Task: estimate the PET-OMat-S+D3(BJ) (machine-learned potential) result for ordered Mo0.75W0.25S2 [Imm2].
Answer: formation energy from the elements -1.00 eV/atom

Task: estimate the PET-OMat-S (machine-learned potential) result for PdPtTi2Si2 [Pmn21].
Answer: formation energy from the elements -0.92 eV/atom

Q: What does DFT (PBE) give for VTiO4 [Pc]?
A: The formation energy from the elements is -2.67 eV/atom.

Q: What does PET-OMAD-S (machine-learned potential) give for Cs2Se [P63/mmc]?
A: The formation energy from the elements is -1.06 eV/atom.

Task: estimate the SevenNet-l3i5 (machine-learned potential) result for ordered Sr0.5Ba0.5ZrO3 [Pmm2].
Answer: formation energy from the elements -3.21 eV/atom

Task: estimate the DFT-LDA result for Co7Ti4Ge3Si3 [R3m] (remark: doubtful: it includes the strain energy of another functional's geometry).
Answer: formation energy from the elements -0.74 eV/atom

Q: What does MACE-MPA-0 (machine-learned potential) give for Bi2Co2Cu3Ag [R3m]?
A: The formation energy from the elements is 0.32 eV/atom.

Q: What does DFT (PBEsol) give for HgZn3Te4 [Cm]?
A: The formation energy from the elements is -0.33 eV/atom.

Task: estimate the PET-OMat-S (machine-learned potential) result for Ni6CoMn [P4/mmm].
Answer: formation energy from the elements -0.05 eV/atom

Task: estimate the DFT (PBEsol) result for W2BiTlO6 [Pmm2].
Answer: formation energy from the elements -1.50 eV/atom

Q: What does DFT (PBEsol) give for LiPd2Sn [Fm-3m]?
A: The formation energy from the elements is -0.66 eV/atom.

Task: estimate the revTPSS result for AuCoSi2 [Pmn21] (remark: doubtful: it includes the strain energy of another functional's geometry).
Answer: formation energy from the elements -0.16 eV/atom

Q: What does SevenNet-0 (machine-learned potential) give for Ni3Rb2S4 [Fmmm]?
A: The formation energy from the elements is -0.74 eV/atom.

Q: What does PBEsol+D3 give for SnSSe [Cm] (Cm configuration, 50% heteroatomic pairs) (remark: doubtful: it includes the strain energy of another functional's geometry)?
A: The formation energy from the elements is -0.45 eV/atom.

Q: What does DFT (PBEsol) give for W2In2GaC [Amm2]?
A: The formation energy from the elements is 0.42 eV/atom.

Task: estimate the revPBE result for ordered Mg0.5Zn0.5Se [R3m].
Answer: formation energy from the elements -0.97 eV/atom

Task: estimate the DFT (PBEsol) result for SnMoS3Se [Pm] (remark: doubtful: it includes the strain energy of another functional's geometry).
Answer: formation energy from the elements -0.33 eV/atom

Measurements on CdGeAs2 (I-42d) find a formation enthalpy of -64.8 kJ/mol.
Task: estimate the optB88-vdW result for chalcopyrite CdGeAs2 [I-42d].
Answer: formation energy from the elements -0.09 eV/atom

Task: estimate the PET-OMat-S (machine-learned potential) result for WTaC [P3m1].
Answer: formation energy from the elements -0.36 eV/atom

Q: What does r2SCAN meta-GGA give for MoTa [I41/amd]?
A: The formation energy from the elements is -0.09 eV/atom.

Q: What does DFT (PBEsol) give for SnMgO2 [P4/mmm]?
A: The formation energy from the elements is -1.33 eV/atom.

Task: estimate the PET-OMAD-S (machine-learned potential) result for CaBaAsI [Pmm2].
Answer: formation energy from the elements -1.16 eV/atom

Q: What does DFT (PBEsol) give for Sn2OF5 [C2/m]?
A: The formation energy from the elements is -2.31 eV/atom.

Q: What does BLYP give for ordered Hf0.375Ti0.625N [P-4m2] (remark: doubtful: it includes the strain energy of another functional's geometry)?
A: The formation energy from the elements is -1.64 eV/atom.